{"compound": "atomic Ir adsorbed on Al/Ir-terminated IrAl(110) precovered with 5.9 Al(CH3) per nm²", "system": "1.02 nm² cell", "method": "rev-vdW-DF2", "net adsorbate charge (Bader partitioning of the electron density) [e]": -2.69, "adsorption-induced work function change [eV]": 0.49, "highest unscaled harmonic adsorbate frequency ω_max [cm-1]": 141}
{"compound": "wurtzite gallium mononitride", "space_group": "P63mc, #186", "system": "N–Fe defect pair (N_i–Fe_Ga), charge +1, spin 5/2, about C1 symmetry, nucleus: Ga with 4 N at 1.89 to 2.09 Å, 3.48 Å from the atom with the most spin", "method": "r2SCAN on HSE06 geometries", "remark": "a state with opposed spins is lower; not HSE06's ground state; the isotropic part lacks core polarization; in a test radical the isotropic part was over 25% off the all-electron value", "⁶⁹Ga isotropic hyperfine coupling [MHz]": 14.6, "⁶⁹Ga anisotropic hyperfine parameter b (A∥ = a + 2b) [MHz]": 3.10}
{"compound": "Zn replacing Si near the interface of an amorphous SiO2 layer on amorphous InGaZnO4", "system": "interface 2, depth 0.8 Å into a-SiO2, 4 oxygen neighbors", "method": "TASK", "remark": "one site in one model; includes a wider rearrangement of the stack; involves a charge at which the stack's own anions bond to each other; not converged with the cell's size; the same calculation in HSE06 missed its lab check", "effective Hubbard correlation energy U of the defect at charge -1 [eV]": 0.26}
{"compound": "LaCl3(10-10) facet", "system": "reaction La(HCOO)2* + Cl* → La vacancy + LaCl(HCOO)2(g) at a top La atom (originally bonded to 8 Cl), 1.96 nm² surface cell", "method": "ωB97M-V//r2SCAN+rVV10", "remark": "not checked against measurements", "energy required for desorption of the etch product [eV]": 5.45}